Simulation summary

| crystal | space group | case | theory | remark | electron band mass [m_0] |
|---|---|---|---|---|---|
| orthorhombic germanium selenide | - | 2D sheet, 3L | DFT (LDA) | doubtful | 0.16 |
| BaSrZrSnO6 | Pmmm | - | DFT-PBEsol | - | 0.40 |
| silicon disulfide | No. 137 | - | rSCAN | - | 0.39 |
| Ge2SSe | Pmc21 | sheet, 2 layers | rev-vdW-DF2 | doubtful | 1.69 |
| ordered Mg0.5Cd0.5In1.5Al0.5O4 | No. 160 | - | DFT-PBEsol | - | 0.23 |
| CsRbSnBr4Cl2 | No. 119 | - | DFT (LDA) | - | 0.30 |
| Bi2Te2Se | No. 166 | 2D sheet, 2L | DFT-PBE | - | 0.08 |
| ordered CdTe0.25S0.75 | No. 215 | - | DFT-PBE | - | 0.09 |
| yttrium scandium aluminum nitride YSc2Al3N6 | No. 10 | - | DFT-PBEsol | - | 0.26 |
| ordered CaAl3.5Ga0.5O7 | No. 1 | - | DFT-PBE | - | 0.43 |
| InAlO3 | R3c | - | DFT-PBEsol | - | 0.27 |
| titanium orthosilicate | No. 65 | - | DFT-PBE | - | 0.83 |